Simulation summary

Task: estimate the GGA-PBEsol result for the ZrTi$_4$N$_5$(001) surface in #71 (22.8 Å slab).
Answer: density of states within about 0.2 eV of the Fermi level 0.438 states/eV per atom

Q: What does WC give for the MnFe$_2$Ni$_3$(001) surface in #10 (12.2 Å slab)?
A: The density of states within about 0.2 eV of the Fermi level is 1.082 states/eV per atom, the spin polarisation near the Fermi level is -7.51 % and the largest spin moment on one atom is 2.817 μB.

Task: estimate the GGA-PBEsol result for the MnP-type chromium monophosphide(001) surface (8.8 Å slab) (remark: doubtful).
Answer: density of states within about 0.2 eV of the Fermi level 1.117 states/eV per atom

Q: What does GGA-PBE give for TaW in #65?
A: The density of states within about 0.2 eV of the Fermi level is 0.759 states/eV per atom and the mean Fermi velocity is 6.318 10⁵ m/s.

Q: What does GGA-PBEsol give for the Lu$_2$Pd$_2$In(100) surface in #127 (11.3 Å slab) (remark: doubtful)?
A: The density of states within about 0.2 eV of the Fermi level is 0.552 states/eV per atom.

Q: What does GGA-PBE give for the (110) surface of CuSn4 in Ccce (8.3 Å film)?
A: The density of states within about 0.2 eV of the Fermi level is 0.399 states/eV per atom.

Q: What does GGA-PBEsol give for the FeCoNi(11$\bar{2}$0) surface in #156 (3.7 Å slab)?
A: The density of states within about 0.2 eV of the Fermi level is 1.297 states/eV per atom, the spin polarisation near the Fermi level is -73.34 % and the largest spin moment on one atom is 2.855 μB.

Task: estimate the r²SCAN result for a (001) film of Ta2NbGe4Si2 (about 13 Å thick (on the ordered crystal's own axes), with V for the outermost Ge).
Answer: density of states within about 0.2 eV of the Fermi level 0.737 states/eV per atom, spin polarisation near the Fermi level -6.63 % and largest spin moment on one atom 1.684 μB